DFT results

## alpha-Al2O3 (space group R-3c), Si on Al's site next to Zr on Al's site, charge -1, spin 1/2, about C1 symmetry, nucleus: Al with 6 O at 1.71 to 2.15 Å, 3.38 Å from the atom with the most spin
PBEsol on HSE06 geometries results
remark: this charge is never the stable one
e²qQ/h of ²⁷Al: -11.6 MHz
∫(ρ↑ − ρ↓) dV over the atom's Voronoi cell: 0.006 electrons

## 2H-AlN, complex formed by a substitutional Zr impurity at the Al site and a substitutional Si impurity at the Al site, charge +1, spin 1/2, about C1 symmetry, nucleus: Al with 4 N at 1.86 to 1.89 Å, 3.14 Å from the atom with the most spin
DD-PBE0 on HSE06 geometries results
e²qQ/h of ²⁷Al: -2.09 MHz
∫(ρ↑ − ρ↓) dV over the atom's Voronoi cell: 0.011 electrons

## wurtzite GaN, complex formed by a substitutional Cd impurity at the Ga site and a substitutional Al impurity at the Ga site, charge 0, spin 1/2, about Cs symmetry, nucleus: Al with 4 N at 1.85 to 1.91 Å, part of the defect, 3.38 Å from the atom with the most spin
PBEsol on HSE06 geometries results
e²qQ/h of ²⁷Al: -2.98 MHz
∫(ρ↑ − ρ↓) dV over the atom's Voronoi cell: 0.001 electrons